With r²SCAN, we obtain for a (10-11) slab of HfN (P63/mmc) a surface energy σ of 2.14 J/m^2.